crystal & method & remark & result \\
\hline
Fm-3m Rh(110) on R-3m RbNdSe2(0001) & r²SCAN+rVV10 with HSE06 band edges & this method failed a lab check: a barrier's change between two metals on one substrate; 4f levels left out & Schottky barrier Φn 2.43 eV; Schottky barrier Φp 0.08 eV \\
SrMg2Bi2(0001) covered by TiRu(111) & r²SCAN+rVV10 with HSE06 band edges & this method failed a lab check: a barrier's change between two metals on one substrate & Schottky barrier Φn 0.46 eV \\